First-principles data

* WCl₄ [#12]: vdW-DF3-opt2 spin moment of W 0.00 μB
* WTe2 [Pmn21]: AM05 (remark: it relaxed far from the starting structure) spin moment of W 0.00 μB
* β-tungsten oxide (W₁₀O₂₉): PBEsol spin moment of W 0.00 μB
* W18O49 [P2/m]: r2SCAN+rVV10 spin moment of W 0.00 μB